According to r2SCAN meta-GGA, zinc-blende-type GaN alloyed with Y at a cation fraction of 16.7% (σ = 0, single SQS configuration, Ga₄₀Y₈N₄₈) (remark: the same calculation in HSE06 missed its lab check) has a calculated band gap (counting any defect levels) of 2.2 eV.
At the DD-PBE0 on r2SCAN+rVV10 geometries level, rutile TiO2 with 2 Ba for Ti and 2 O vacancies in 8 formula units (lowest arrangement found, stress-free, space group C2) (remark: not checked against measurements; the rutile cell is probably only metastable; the rutile cell is partly reconstructed; functionals give different space groups; the structure is a saddle, not a minimum) shows a calculated band gap of 4.9 eV.
According to HSE06 on r2SCAN+rVV10 geometries, wurtzite GaN alloyed with Y at 8.33% of the cation sites (biaxially strained (0%) (0001) film, single Ga₄₄Y₄N₄₈ SQS, coherent polarization reversal through the layered hexagonal phase) has a calculated band gap (at the transition state) of 3.1 eV.
According to HSE06 on r2SCAN+rVV10 geometries, zinc blende ZnO with Mg on 41.7% of the cation sites (stress-free, one quasi-random Zn28Mg20O48 cell) (remark: this method missed its lab check) has a calculated band gap (counting any defect levels) of 3.4 eV.
At the DD-PBE0 on r2SCAN+rVV10 geometries level, perovskite SrTiO3 with 1 Ba for Sr in 4 formula units ((001) film at -2% biaxial strain, space group Cmm2) (remark: not checked against measurements; for one orientation of the dopants; its symmetry isn't settled) shows a calculated band gap of 3.4 eV.
According to HSE06 on r2SCAN+rVV10 geometries, AlN (wurtzite), Li content 4.17% and V content 4.17% of cation sites (σ = 0, Al₄₄Li₂V₂N₄₈ SQS (one configuration), homogeneous P reversal, wurtzite → h-BN-like → inverted wurtzite) has a calculated band gap (at the transition state) of 1.5 eV.
According to HSE06 hybrid DFT, AlN (wurtzite), Sr content 25% and Zr content 25% of cation sites (σ = 0, single SQS configuration, Al₂₄Sr₁₂Zr₁₂N₄₈) (remark: this method missed its lab check) has a calculated band gap (counting any defect levels) of 2.4 eV.
At the HSE06 on r2SCAN+rVV10 geometries level, wurtzite Al0.67Sc0.33N with Y on 8.33% of the cation sites ((0001) film at +1% biaxial strain, one quasi-random Al28Sc16Y4N48 cell, lowest unconstrained path found for polarization reversal in 48 formula units) shows a calculated band gap (at the transition state) of 3.5 eV.
According to HSE06 on r2SCAN+rVV10 geometries, wurtzite GaN with Sc on 50% of the cation sites ((0001) film at +2% biaxial strain, one quasi-random Ga24Sc24N48 cell, lowest unconstrained path found for polarization reversal in 48 formula units) has a calculated band gap (at the transition state) of 3.1 eV.
According to DFT (PBEsol), SrTiO₃ (perovskite, 8 f.u.) with Sc-for-Ti substitution (×1) and interstitial H (×1) (most stable configuration found, fully relaxed cell, P1 symmetry) (remark: not checked against measurements; its symmetry isn't settled) has a calculated band gap of 2.0 eV.
At the HSE06 on r2SCAN+rVV10 geometries level, the α-PbO₂-type polymorph of TiO₂ with 1 Sb-for-Ti and 1 N-for-O substitutions in 8 f.u. (most stable configuration found, fully relaxed cell, P1 symmetry) (remark: not checked against measurements; the α-PbO2-type cell's phonons weren't tested) shows a calculated band gap of 3.0 eV.
At the HSE06 on r2SCAN+rVV10 geometries level, lutetium and tantalum co-doped HfO₂, monoclinic P21/c polymorph, 3.12% and 3.12% of cation sites respectively (σ = 0, single SQS configuration, Hf₃₀LuTaO₆₄) (remark: not checked against measurements) shows a calculated band gap (counting any defect levels) of 5.3 eV.
According to HSE06 on r2SCAN+rVV10 geometries, polar orthorhombic (Pca21) HfO2 with Ni on 3.12% of the cation sites and compensating vacancies on 1.56% of the O sites (stress-free, one quasi-random Hf31NiO63 cell, lowest unconstrained path found for polarization reversal in 32 formula units) has a calculated band gap (at the transition state) of 4.5 eV.
According to HSE06 on r2SCAN+rVV10 geometries, yttrium-doped Ga₀.₇₅Sc₀.₂₅N, hexagonal BN-like polymorph with planarity enforced, 12.5% cation-site doping (σ = 0, single SQS configuration, Ga₃₀Sc₁₂Y₆N₄₈) (remark: this method missed its lab check) has a calculated band gap (counting any defect levels) of 2.5 eV.
According to HSE06 on r2SCAN+rVV10 geometries, perovskite CaTiO3 ((001) film at -1% biaxial strain, space group Pm) (remark: not checked against measurements) has a calculated band gap of 4.0 eV.
According to HSE06 on r2SCAN+rVV10 geometries, ytterbium-doped AlN, hexagonal BN-like polymorph with planarity enforced, 25% cation-site doping (σ = 0, single SQS configuration, Al₃₆Yb₁₂N₄₈) (remark: this method missed its lab check; 4f levels left out) has a calculated band gap (counting any defect levels) of 3.0 eV.
According to DFT-LDA, monoclinic (P21/c) Hf0.5Zr0.5O2 with Mg on 9.38% of the cation sites and compensating vacancies on 4.69% of the O sites (stress-free, one quasi-random Zr15Hf14Mg3O61 cell) (remark: not checked against measurements) has a calculated band gap (counting any defect levels) of 3.6 eV.
At the HSE06 on r2SCAN+rVV10 geometries level, antipolar orthorhombic (Pbca) HfO2 with Lu on 12.5% of the cation sites and compensating vacancies on 3.12% of the O sites (stress-free, one quasi-random Hf28Lu4O62 cell) (remark: not checked against measurements) shows a calculated band gap (counting any defect levels) of 5.5 eV.
At the HSE06 on r2SCAN+rVV10 geometries level, polar orthorhombic (Pca2_1) HfO₂, Ca on 3.12% of cation sites, compensating O vacancies on 1.56% of O sites, uncompensated O vacancies on 1.56% of O sites (zero stress, single Hf₃₁CaO₆₂ SQS cell, homogeneous polarization switching with polar and spacer layers interchanged) shows a calculated band gap (at the transition state) of 2.5 eV.
According to DFT-LDA, t-Hf₀.₅Zr₀.₅O₂ (space group P42/nmc) co-doped with 3.12% Y and 3.12% Gd on cation sites plus 1.56% compensating V_O per O site (σ = 0, single SQS configuration, Hf₁₅Zr₁₅YGdO₆₃) (remark: not checked against measurements; 4f levels left out) has a calculated band gap (counting any defect levels) of 4.1 eV.
According to r2SCAN+rVV10, the 180° domain wall parallel to (314̄0) in BN (wurtzite, P6_3mc) (at -2% biaxial strain transverse to the polar axis, IDB* domain wall, kink-to-kink distance 3½ cells, step carried by the kinks already present) (remark: not checked against measurements; small changes of the gap are unreliable) has a calculated band gap (of a single domain, on the supercell's k-mesh) of 5.6 eV, a calculated band gap (with the walls, on the supercell's k-mesh) of 5.6 eV, a valence band edge relative to a single domain's of -0.01 eV and a conduction band edge relative to a single domain's of -0.06 eV.
At the HSE06 on r2SCAN+rVV10 geometries level, charge-compensated wurtzite Al₀.₆₇Sc₀.₃₃N with 2.08% of the cation sites and 2.08% of the N sites vacant (zero stress, single Al₃₁Sc₁₆N₄₇ SQS, lowest-energy unconstrained switching path found, 48 f.u. reversed) shows a calculated band gap (at the transition state) of 2.5 eV.
According to HSE06 on r2SCAN+rVV10 geometries, wurtzite Al₀.₆₇Sc₀.₃₃N with 4.17% Be on the cation sublattice and 4.17% O on the anion sublattice (σ = 0, single SQS configuration, Al₃₀Sc₁₆Be₂N₄₆O₂) (remark: this method missed its lab check) has a calculated band gap (counting any defect levels) of 4.5 eV.
According to HSE06 on r2SCAN+rVV10 geometries, polar orthorhombic (Pca21) ZrO2 with Si on 3.12% of the cation sites (stress-free, one quasi-random Zr31SiO64 cell, uniform polarization reversal with the polar and spacer layers swapping roles) has a calculated band gap (at the transition state) of 5.7 eV.
At the HSE06 hybrid DFT level, tetragonal (P42/nmc) ZrO2 with Ba on 6.25% of the cation sites and W on 6.25% of the cation sites (stress-free, one quasi-random Zr28Ba2W2O64 cell) (remark: not checked against measurements; the tetragonal cell is distorted, and is tetragonal only on average) shows a calculated band gap (counting any defect levels) of 4.5 eV.
According to DFT (PBEsol), Ga-substituted rutile TiO₂ (8-f.u. supercell, 2 Ga_Ti, 1 oxygen vacancy) (lowest-energy arrangement considered, (101) film with in-plane lattice parameters fixed to those of SnO₂, SG P1) (remark: not checked against measurements; for one orientation of the dopants) has a calculated band gap of 2.3 eV.
At the HSE06 on r2SCAN+rVV10 geometries level, AlN (wurtzite), Mg content 16.7% and Si content 16.7% of cation sites ((0001) thin film under +3% biaxial strain, one quasirandom Al₃₂Mg₈Si₈N₄₈ supercell) (remark: this method missed its lab check) shows a calculated band gap (counting any defect levels) of 4.0 eV.
At the HSE06 on r2SCAN+rVV10 geometries level, tetragonal (P42/nmc) ZrO2 with Ge on 6.25% of the cation sites (clamped to the polar phase's (111) plane at +3% biaxial strain, in its own lowest orientation, one quasi-random Zr30Ge2O64 cell) (remark: not checked against measurements; the tetragonal cell is distorted, and is tetragonal only on average) shows a calculated band gap (counting any defect levels) of 5.7 eV.
At the DFT-LDA level, polar orthorhombic (Pca21) Hf₀.₅Zr₀.₅O₂ (epitaxially strained to the (001) plane of the polar phase at +3% biaxial strain, in its own lowest-energy orientation, single Hf₁₆Zr₁₆O₆₄ SQS) (remark: not checked against measurements) shows a calculated band gap of 3.9 eV.
At the DD-PBE0 on r2SCAN+rVV10 geometries level, Ca-substituted perovskite SrTiO₃ (4 Ca on Sr sites per 8 formula units) (one quasi-random cell, (001) film at +1% biaxial strain, space group Pm) (remark: not checked against measurements; for one orientation of the dopants) shows a calculated band gap of 3.7 eV.
At the r2SCAN meta-GGA level, tetragonal (P42/nmc) HfO2 with La on 3.12% of the cation sites, Al on 3.12% of the cation sites and compensating vacancies on 1.56% of the O sites (stress-free, one quasi-random Hf30LaAlO63 cell) (remark: not checked against measurements; the tetragonal cell is distorted, and is tetragonal only on average) shows a calculated band gap (counting any defect levels) of 4.8 eV.
According to HSE06 on r2SCAN+rVV10 geometries, monoclinic (P21/c) Hf0.5Zr0.5O2 with Ce on 9.38% of the cation sites (stress-free, one quasi-random Zr15Hf14Ce3O64 cell) (remark: not checked against measurements) has a calculated band gap (counting any defect levels) of 4.1 eV.